{"compound": "ordered Hg0.25Mg0.75Te", "space_group": "No. 38", "system": "uniaxial strain ε = -2% along [001]", "method": "DFT-HSE06", "calculated smallest direct gap [eV]": 1.718}